Calculated properties

Formula	System	Functional	Remark	Result
amorphous 1:3:6 indium-gallium-zinc oxide	O atom (bonded to 1 In and 2 Zn; to 2 In and 2 Zn without the defect; 3.92 Å from the defect) at interstitial H (charge -1; as a hydroxyl; nearest metals Zn at 2.4 Å, Zn at 2.7 Å, In at 2.7 Å, In at 2.7 Å and In at 2.8 Å)	LAK on r²SCAN geometries	such values missed their lab check; a learned potential made the glass; metals trap two of the electrons, and in HSE06 such forms are almost never as stable as charge +1; includes a lasting rearrangement of the glass	oxygen-17 quadrupolar coupling C_Q 3.91 MHz
amorphous In-Zn oxide (In:Zn = 1:2)	O atom (neighbours Zn at 1.91 Å (which has 3 O), Zn at 1.95 Å (4 O), Zn at 2.00 Å (4 O), Zn at 2.07 Å (5 O); 2.73 Å from the defect) at an O vacancy (charge 0; the missing O was bonded to 1 In and 3 Zn; nearest metals In at 1.9 Å, Zn at 2.0 Å, Zn at 2.5 Å, Zn at 2.6 Å and Zn at 3.3 Å)	LAK on r²SCAN geometries	such values missed their lab check; a learned potential made the glass; the structure isn't a minimum in HSE06; includes a lasting rearrangement of the glass	oxygen-17 quadrupolar coupling C_Q 3.12 MHz; EFG asymmetry parameter η 0.18
amorphous InGaZnO4 of low density (5.53 g/cm³)	O atom (bonded to 1 In and 2 Ga; 3.82 Å from the defect) at interstitial H (charge -1; as H on metal; nearest metals In at 1.9 Å, In at 2.0 Å, In at 3.6 Å, In at 3.7 Å and In at 3.7 Å)	DFT (r2SCAN)	such values missed their lab check; a learned potential made the glass; usually not the lowest form at this charge	oxygen-17 quadrupolar coupling C_Q 5.47 MHz; EFG asymmetry parameter η 0.77
amorphous gallium-zinc oxide (2:1 Ga:Zn)	O atom (bonded to 1 Ga and 2 Zn at 1.80 to 1.98 Å), non-defective cell, melt-quench realization 1	r²SCAN with semicore states	such values missed their lab check; a learned potential made the glass	oxygen-17 quadrupolar coupling C_Q 4.90 MHz
amorphous 3:2:1 indium-gallium-zinc oxide	O atom (bonded to 1 In, 1 Ga and 1 Zn; 3.26 Å from the defect) at interstitial H (charge +1; as a hydroxyl; nearest metals Ga at 2.4 Å, Zn at 2.5 Å, Ga at 3.1 Å, In at 3.2 Å and Zn at 3.7 Å)	HSE06 on r²SCAN geometries	such values missed their lab check; a learned potential made the glass	oxygen-17 quadrupolar coupling C_Q 5.44 MHz
amorphous In-Ga-Zn oxide (In:Ga:Zn = 2:1:3)	O atom (bonded to 1 In and 3 Zn at 1.95 to 2.27 Å), defect-free, quenched sample 1	LAK on r²SCAN geometries	such values missed their lab check; a learned potential made the glass	oxygen-17 quadrupolar coupling C_Q 4.80 MHz
amorphous In-Ga-Zn oxide (In:Ga:Zn = 2:2:1)	O atom (bonded to 1 In, 1 Ga and 2 Zn; 3.29 Å from the defect) at interstitial H (charge -1; as a hydroxyl; nearest metals Zn at 2.5 Å, Ga at 2.5 Å, In at 2.8 Å, Zn at 2.8 Å and In at 3.0 Å)	LAK on r²SCAN geometries	such values missed their lab check; a learned potential made the glass; metals trap two of the electrons, and in HSE06 such forms are almost never as stable as charge +1	oxygen-17 quadrupolar coupling C_Q -3.18 MHz
amorphous In-Ga-Zn oxide (In:Ga:Zn = 1:1:2)	O atom (bonded to 1 In, 1 Ga and 1 Zn; to 2 In and 1 Ga without the defect; 2.94 Å from the defect) at an O vacancy holding one H (charge -1; as H on metal; the missing O was bonded to 3 In and 1 Zn; nearest metals Zn at 1.9 Å, In at 2.2 Å, In at 2.6 Å, In at 3.1 Å and Zn at 3.7 Å)	LAK on r²SCAN geometries	such values missed their lab check; a learned potential made the glass; metals trap two of the electrons, and in HSE06 such forms are almost never as stable as charge +1; includes a lasting rearrangement of the glass	oxygen-17 quadrupolar coupling C_Q 4.33 MHz
amorphous 3:1:2 indium-gallium-zinc oxide	O atom (bonded to 1 In and 2 Ga; 3.96 Å from the defect) at an O vacancy holding one H (charge +1; as H on metal; the missing O was bonded to 3 In; nearest metals In at 2.1 Å, In at 2.2 Å, In at 2.6 Å, Zn at 3.3 Å and Zn at 3.5 Å)	LAK on r²SCAN geometries	such values missed their lab check; a learned potential made the glass	oxygen-17 quadrupolar coupling C_Q 5.43 MHz
amorphous indium-zinc oxide (1:1 In:Zn)	O atom (bonded to 4 Zn; 3.79 Å from the defect) at interstitial H (charge -1; as a hydroxyl; nearest metals In at 2.3 Å, In at 2.7 Å, Zn at 2.8 Å, In at 2.8 Å and Zn at 3.0 Å)	LAK on r²SCAN geometries	such values missed their lab check; a learned potential made the glass; it may ionize in a larger cell; metals trap two of the electrons, and in HSE06 such forms are almost never as stable as charge +1; includes a lasting rearrangement of the glass	oxygen-17 quadrupolar coupling C_Q 1.79 MHz
amorphous In-Ga oxide (In:Ga = 3:1)	O atom (bonded to 4 In; 2.78 Å from the defect) at an O vacancy (charge +2; the missing O was bonded to 2 In and 1 Ga; nearest metals In at 2.4 Å, In at 2.5 Å, Ga at 3.0 Å, In at 3.2 Å and Ga at 3.4 Å)	HSE06 on r²SCAN geometries	such values missed their lab check; a learned potential made the glass	oxygen-17 quadrupolar coupling C_Q -3.15 MHz
amorphous In-Ga-Zn oxide (In:Ga:Zn = 1:4:1)	O atom (bonded to 3 Ga at 1.87 to 1.93 Å), defect-free, quenched sample 2	LAK on r²SCAN geometries	such values missed their lab check; a learned potential made the glass	oxygen-17 quadrupolar coupling C_Q 4.87 MHz
amorphous 4:2:3 indium-gallium-zinc oxide	O atom (bonded to 1 In, 1 Ga and 2 Zn; 3.59 Å from the defect) at interstitial H (charge -1; as H on metal; nearest metals In at 1.8 Å, In at 2.0 Å, Ga at 2.1 Å, In at 2.6 Å and In at 3.5 Å)	LAK on r²SCAN geometries	such values missed their lab check; a learned potential made the glass; usually not the lowest form at this charge	oxygen-17 quadrupolar coupling C_Q 2.64 MHz
amorphous indium-zinc oxide (2:1 In:Zn)	O atom (bonded to 3 In; 2.59 Å from the defect) at an O vacancy (charge +2; the missing O was bonded to 3 In; nearest metals In at 2.1 Å, In at 2.6 Å, In at 3.4 Å, In at 3.5 Å and In at 3.5 Å)	DFT (r2SCAN)	such values missed their lab check; a learned potential made the glass	oxygen-17 quadrupolar coupling C_Q 5.61 MHz; EFG asymmetry parameter η 0.84
amorphous 2:1:1 indium-gallium-zinc oxide	O atom (bonded to 3 In and 1 Zn; 2.94 Å from the defect) at an O vacancy holding one H (charge -1; as H on metal; the missing O was bonded to 1 In, 1 Ga and 2 Zn; nearest metals In at 1.8 Å, Zn at 2.0 Å, Zn at 2.3 Å, Ga at 2.7 Å and Ga at 3.5 Å)	DFT (r2SCAN)	such values missed their lab check; a learned potential made the glass; it may ionize in a larger cell; metals trap two of the electrons, and in HSE06 such forms are almost never as stable as charge +1	oxygen-17 quadrupolar coupling C_Q -2.22 MHz; EFG asymmetry parameter η 0.46
amorphous Ga2O3	O atom (bonded to 4 Ga; 3.27 Å from the defect) at an O vacancy (charge +2; the missing O was bonded to 3 Ga; nearest metals Ga at 1.7 Å, Ga at 2.0 Å, Ga at 2.0 Å, Ga at 3.0 Å and Ga at 3.5 Å)	DFT (r2SCAN)	such values missed their lab check; a learned potential made the glass; includes a lasting rearrangement of the glass	oxygen-17 quadrupolar coupling C_Q 3.44 MHz; EFG asymmetry parameter η 0.64
amorphous 1:2:1 indium-gallium-zinc oxide	O atom (bonded to 1 In and 2 Ga; 3.93 Å from the defect) at an O vacancy holding one H (charge +1; as H on metal; the missing O was bonded to 1 Ga and 3 Zn; nearest metals Zn at 1.7 Å, Zn at 1.9 Å, Zn at 2.1 Å, Ga at 2.7 Å and In at 3.5 Å)	DFT (r2SCAN)	such values missed their lab check; a learned potential made the glass	oxygen-17 quadrupolar coupling C_Q 4.59 MHz; EFG asymmetry parameter η 0.41
amorphous 10:1:1 indium-gallium-zinc oxide	O atom (bonded to 4 In; 3.68 Å from the defect) at an O vacancy holding one H (charge +1; as H on metal; the missing O was bonded to 4 In; nearest metals In at 2.2 Å, In at 2.2 Å, In at 2.3 Å, In at 2.3 Å and In at 3.4 Å)	DFT (r2SCAN)	such values missed their lab check; a learned potential made the glass	oxygen-17 quadrupolar coupling C_Q 2.74 MHz; EFG asymmetry parameter η 0.35
amorphous 1:1:4 indium-gallium-zinc oxide	O atom (bonded to 1 Ga and 3 Zn at 1.85 to 2.03 Å), non-defective cell, melt-quench realization 4	HSE06 on r²SCAN geometries	such values missed their lab check; a learned potential made the glass	oxygen-17 quadrupolar coupling C_Q -3.37 MHz
amorphous gallium-zinc oxide (1:5 Ga:Zn)	O atom (bonded to 1 Ga and 3 Zn; 3.22 Å from the defect) at an O vacancy (charge 0; the missing O was bonded to 4 Zn; nearest metals Zn at 1.5 Å, Zn at 1.7 Å, Zn at 2.0 Å, Zn at 2.1 Å and Zn at 2.8 Å)	DFT (r2SCAN)	such values missed their lab check; a learned potential made the glass	oxygen-17 quadrupolar coupling C_Q -1.66 MHz; EFG asymmetry parameter η 0.86
amorphous indium-gallium oxide (1:1 In:Ga)	O atom (bonded to 1 In and 2 Ga at 1.90 to 2.07 Å), non-defective cell, melt-quench realization 1	HSE06 on r²SCAN geometries	such values missed their lab check; a learned potential made the glass	oxygen-17 quadrupolar coupling C_Q 5.96 MHz
amorphous gallium-zinc oxide (5:1 Ga:Zn)	O atom (bonded to 3 Ga at 1.81 to 1.90 Å), non-defective cell, melt-quench realization 1	LAK on r²SCAN geometries	such values missed their lab check; a learned potential made the glass	oxygen-17 quadrupolar coupling C_Q 5.26 MHz
amorphous indium-zinc oxide (1:3 In:Zn)	O atom (bonded to 1 In and 3 Zn at 1.92 to 2.33 Å), non-defective cell, melt-quench realization 3	HSE06 on r²SCAN geometries	such values missed their lab check; a learned potential made the glass	oxygen-17 quadrupolar coupling C_Q 1.93 MHz
amorphous 5:1:6 indium-gallium-zinc oxide	O atom (bonded to 3 In and 1 Zn; to 3 In without the defect; 3.36 Å from the defect) at an O vacancy holding one H (charge -1; as H on metal; the missing O was bonded to 4 In; nearest metals In at 1.7 Å, In at 2.2 Å, In at 2.3 Å, In at 2.6 Å and In at 3.7 Å)	LAK on r²SCAN geometries	such values missed their lab check; a learned potential made the glass; it may ionize in a larger cell; metals trap two of the electrons, and in HSE06 such forms are almost never as stable as charge +1	oxygen-17 quadrupolar coupling C_Q -2.69 MHz